r2SCAN meta-GGA run on Bi4Pd3Zr3 in I-43d, cubic finished: quadrupole coupling size (Bi) = 213 MHz, highest NQR line (Bi) = 35.5 MHz
r2SCAN meta-GGA run on In3ZnSc4 in P4/mmm, tetragonal finished: mean Bader charge (Sc) = 1.31 e, mean Bader charge (Zn) = -1.40 e, mean Bader charge (In) = -1.29 e